Simulation summary

Within band alignment (HSE06, as a correction to r2SCAN+rVV10), the Sr₂CaTi₃O₉(110) surface (space group P4/mmm, #123) (remark: about 1.5 eV less on a face of like energy; the crystal distorts in a learned potential) is found to have a barrier for holes from GaAs by HSE06 at the most stable face of 1.90 eV.
Within band alignment (HSE06, as a correction to r2SCAN+U+rVV10), the orthorhombic BiCrO₃(100) surface (remark: about 0.8 eV less on a face of like energy) is found to have a barrier for holes from GaAs by HSE06 at the most stable face of 0.52 eV and a limiting barrier from GaAs by HSE06 of 0.52 eV.